Simulation summary

Crystal & Case & Functional & Remark & Core-level C 1s binding-energy shift (relative to C bonded to 3 H and C in gaseous AcOH, after adding the adsorbate-free surface's work function) [eV] & Initial-state part of the C 1s shift (relative to C bonded to 3 H and C in gaseous AcOH, after adding the adsorbate-free surface's work function) [eV] & Final-state (screening) part of the C 1s shift (relative to C bonded to 3 H and C in gaseous AcOH, after adding the adsorbate-free surface's work function) [eV] \\
\hline
bare Al(111) & C atom (bonded to 3 H and C) of intact adsorbed acetic acid, coverage 0.91 per nm² & r²SCAN ΔSCF on r²SCAN+rVV10 geometries & not checked against measurements & -2.40 & -0.19 & -2.21 \\